First-principles data

We ran MACE-MPA-0 (machine-learned potential) on HgPbTe2 (P-4m2) (remark: without LO-TO splitting) and found that its highest zone-center phonon frequency is 98 cm⁻¹.

When Al5Co2Mn (I4/mmm, tetragonal) is calculated with PET-OMat-S (machine-learned potential) (remark: without LO-TO splitting), the highest zone-center phonon frequency is 422 cm⁻¹.

When Mo15Nb (Pm-3m, cubic) is calculated with PET-OMAD-S (machine-learned potential) (remark: without LO-TO splitting), the highest zone-center phonon frequency is 260 cm⁻¹.

We ran PBEsol on CdHfNi4 (F-43m, cubic) (remark: without LO-TO splitting) and found that its highest zone-center phonon frequency is 364 cm⁻¹.

We ran PBEsol on BaCuGaPd (R3m, rhombohedral) (remark: without LO-TO splitting) and found that its highest zone-center phonon frequency is 212 cm⁻¹.

We ran PBEsol on Ag2Ba2O2Se (Immm, orthorhombic) (remark: without LO-TO splitting) and found that its highest zone-center phonon frequency is 305 cm⁻¹.

When Fe2PtPdNi4 (P4/mmm) is calculated with r2SCAN (remark: without LO-TO splitting), the highest zone-center phonon frequency is 256 cm⁻¹.

We ran SevenNet-l3i5 (machine-learned potential) on Mn3Sn2S2 (R-3m) (remark: without LO-TO splitting) and found that its highest zone-center phonon frequency is 364 cm⁻¹.

When La2BiAsO4Te2 (Amm2) is calculated with r2SCAN (remark: without LO-TO splitting), the highest zone-center phonon frequency is 545 cm⁻¹.

When AlB5N4P2 (R3, rhombohedral) is calculated with PET-OMAD-S (machine-learned potential) (remark: without LO-TO splitting), the highest zone-center phonon frequency is 1179 cm⁻¹.

When Au4HfZn (F-43m, cubic) is calculated with PET-OMat-S (machine-learned potential) (remark: without LO-TO splitting), the highest zone-center phonon frequency is 244 cm⁻¹.

When NaO6ScTa2 (Fm-3m, cubic) is calculated with MACE-MPA-0 (machine-learned potential) (remark: without LO-TO splitting), the highest zone-center phonon frequency is 886 cm⁻¹.

We ran CHGNet 0.3.0+D3(BJ) (machine-learned potential) on Al3NbO14Si2Sr3 (P321, trigonal) (remark: without LO-TO splitting) and found that its highest zone-center phonon frequency is 928 cm⁻¹.

We ran EAM (force field) on Ag5Au2 (I4/mmm, tetragonal) (remark: without LO-TO splitting) and found that its highest zone-center phonon frequency is 166 cm⁻¹.

When Ag2AlGaSe6Zn2 (P1, triclinic) is calculated with PET-OMAD-S+D3(BJ) (machine-learned potential) (remark: without LO-TO splitting), the highest zone-center phonon frequency is 386 cm⁻¹.

When TiTaNiAl5 (P2) is calculated with PET-OMat-S (machine-learned potential) (remark: without LO-TO splitting), the highest zone-center phonon frequency is 383 cm⁻¹.